First-principles data

C$_{18}$H$_{13}$Br$_{2}$Cl (C2, no. 5)
functional: r2SCAN+rVV10 shifted to the HSE06 gap
refractive index n (λ → ∞): 1.86
high-frequency relative permittivity: 3.46
real refractive index (589 nm): 1.93
Δn (long-wavelength limit): 0.119
birefringence at 589 nm: 0.142
Abbe value: 15

CaLaMo$_{2}$O$_{8}$ (I$\bar{4}$, no. 82)
functional: r2SCAN+U shifted to the HSE06 gap
refractive index n (λ → ∞): 2.20
high-frequency relative permittivity: 4.85
real refractive index (589 nm): 2.10
Δn (long-wavelength limit): 0.064
birefringence at 589 nm: 0.181
E$_{onset}$ (direct absorption, α = 1/μm): 1.42 eV

RbAtBr2 (R-3m)
functional: r2SCAN+rVV10 shifted to the HSE06 gap
refractive index n (λ → ∞): 1.76
high-frequency relative permittivity: 3.09
real refractive index (589 nm): 1.83
Δn (long-wavelength limit): 0.585
birefringence at 589 nm: 0.716
E$_{onset}$ (direct absorption, α = 1/μm): 3.23 eV

K$_{2}$SrV$_{3}$F$_{12}$ (C2/m, no. 12)
functional: r2SCAN+U shifted to the HSE06 gap
refractive index n (λ → ∞): 1.96
high-frequency relative permittivity: 3.83
real refractive index (589 nm): 1.27
Δn (long-wavelength limit): 0.967
birefringence at 589 nm: 0.522
E$_{onset}$ (direct absorption, α = 1/μm): 0.94 eV

CoPSe (Pca21)
functional: r2SCAN shifted to the HSE06 gap
refractive index n (λ → ∞): 4.01
high-frequency relative permittivity: 16.1
real refractive index (589 nm): 5.11
Δn (long-wavelength limit): 0.065
birefringence at 589 nm: 0.265
E$_{onset}$ (direct absorption, α = 1/μm): 2.16 eV

Cs$_{2}$KNaSe$_{2}$ (Ibam, no. 72)
functional: r2SCAN+rVV10 shifted to the HSE06 gap
refractive index n (λ → ∞): 1.95
high-frequency relative permittivity: 3.80
real refractive index (589 nm): 2.05
Δn (long-wavelength limit): 0.028
birefringence at 589 nm: 0.032
Abbe value: 13

davemaoite (calcium metasilicate) (Pm$\bar{3}$m, no. 221)
functional: r2SCAN shifted to the HSE06 gap
refractive index n (λ → ∞): 1.84
high-frequency relative permittivity: 3.38
real refractive index (589 nm): 1.86
Abbe value: 72
E$_{onset}$ (direct absorption, α = 1/μm): 6.97 eV
calculated absorption onset energy minus bandgap: 1.12 eV
experimental value: CaSiO3 (wollastonite, P-1): refractive index = 1.63 (at 589 nm)

Rb$_{3}$KFe$_{2}$O$_{8}$ (P$\bar{3}$m1, no. 164)
functional: r2SCAN+U shifted to the HSE06 gap
refractive index n (λ → ∞): 1.85
high-frequency relative permittivity: 3.44
real refractive index (589 nm): 1.93
Δn (long-wavelength limit): 0.061
birefringence at 589 nm: 0.070
Abbe value: 15